DFT results

Cr–Br pair (neutral atoms, isolated), lowest electronic state found, classical scattering, repulsive part of the potential, vs. center-of-mass energy | scalar-relativistic LDA (remark: not checked against measurements) | cross section for momentum transfer at an energy of 100 eV 3.86 Å² | cross section for momentum transfer at an energy of 300 eV 2.38 Å² | cross section for momentum transfer at an energy of 1000 eV 1.24 Å² | cross section for momentum transfer at an energy of 3000 eV 0.611 Å²
an isolated pair of neutral Si and Sn atoms, lowest electronic state found, classical scattering by the repulsive part of the potential, by centre-of-mass energy | scalar-relativistic ωB97M-V (remark: not checked against measurements) | cross section for momentum transfer at an energy of 100 eV 3.87 Å² | cross section for momentum transfer at an energy of 300 eV 2.35 Å² | cross section for momentum transfer at an energy of 1000 eV 1.23 Å²
an isolated pair of neutral Rb and Rh atoms, lowest electronic state found, classical scattering by the repulsive part of the potential, by centre-of-mass energy | scalar-relativistic ωB97M-V (remark: not checked against measurements) | cross section for momentum transfer at an energy of 100 eV 4.59 Å² | cross section for momentum transfer at an energy of 300 eV 3.01 Å² | cross section for momentum transfer at an energy of 1000 eV 1.70 Å² | cross section for momentum transfer at an energy of 3000 eV 0.885 Å²
N–Re pair (neutral atoms, isolated), lowest electronic state found, classical scattering, repulsive part of the potential, vs. center-of-mass energy | scalar-relativistic r2SCAN (remark: not checked against measurements) | cross section for momentum transfer at an energy of 100 eV 2.63 Å² | cross section for momentum transfer at an energy of 300 eV 1.66 Å² | cross section for momentum transfer at an energy of 1000 eV 0.862 Å² | cross section for momentum transfer at an energy of 3000 eV 0.413 Å²